DFT results

Within SOGGA, CaYAu<sub>2</sub>Sn<sub>2</sub> (space group P-3m1, #164) is found to have a formation enthalpy of -0.78 eV per atom.

Within PBEsol, K3RbCl8F4 (space group I4/mmm) is found to have a formation enthalpy of -1.43 eV per atom.

CoAsO<sub>4</sub> (space group P2/m, #10) was studied in PBEsol (remark: doubtful: it includes the strain energy of another functional's geometry), where its formation enthalpy equals -1.14 eV per atom.

CoAgInSb (space group P2/m, #10) was studied in r2SCAN, where its formation enthalpy equals 0.17 eV per atom.

Within GAM, Hf2AlO (space group P63/mmc) is found to have a formation enthalpy of -1.03 eV per atom.

Li<sub>3</sub>PO<sub>4</sub> (space group I-42m, #121) was studied in RPA@r2SCAN, where its formation enthalpy equals -2.59 eV per atom. Experiment gives Li3PO4 (phase not stated) a formation enthalpy of -2.7152 eV/atom (298.15 K).

Within MS1, W<sub>4</sub>GaTe<sub>4</sub>Se<sub>4</sub> (space group F-43m, #216) is found to have a formation enthalpy of -0.26 eV per atom.

Within PBEsol, Pd<sub>6</sub>NiGa (space group P4/mmm, #123) is found to have a formation enthalpy of -0.22 eV per atom.

Within LDA, ordered Sc<sub>2</sub>Se<sub>1.5</sub>Te<sub>1.5</sub> (space group R-3m, #166) (remark: doubtful: it includes the strain energy of another functional's geometry) is found to have a formation enthalpy of -1.48 eV per atom.

Within PET-OMat-S (machine-learned potential), AuAg<sub>5</sub>Sn<sub>6</sub> (space group P-3m1, #164) is found to have a formation enthalpy of -0.01 eV per atom.

Within r2SCAN+D3(BJ), AsAt<sub>3</sub> (space group R-3, #148) is found to have a formation enthalpy of -0.38 eV per atom.

Within BEEF-vdW, Ag<sub>3</sub>Sn<sub>4</sub> (space group P-3m1, #164) (remark: doubtful: it includes the strain energy of another functional's geometry) is found to have a formation enthalpy of 0.14 eV per atom.